## YbSn3, (111)-oriented slab, film thickness ~11 Å
PBEsol results
electron work function: 3.87 eV

## Mg2YAg(110) slab in #216, thickness t = 12.4 Å
rev-vdW-DF2 results
electron work function: 3.63 eV

## SrZn, (001)-oriented slab, about 12 Å thick, with silicon in place of the outermost zinc
optPBE-vdW results
remark: doubtful: the cells may differ in a second way, such as a distortion that only some of them made, so their differences needn't come from the stated change
electron work function: 2.55 eV

## PtPd5Ag4(110) slab in #123, thickness t = 5.9 Å
HSE06 results
electron work function: 4.81 eV

## Fe4Pt3Ni in P4/mmm, (110) surface, 7.5 Å film
LDA results
electron work function: 4.91 eV

## Zr6NO2 in Pnnm, (001) surface, 14.6 Å film
PBEsol results
electron work function: 3.02 eV

## TmTl, (110) film, about 11 Å thick, with Hg for the outermost Tl
PBEsol results
electron work function: 3.36 eV

## HfTaNb(100) slab in #107, thickness t = 5.0 Å
HSE06 results
electron work function: 3.49 eV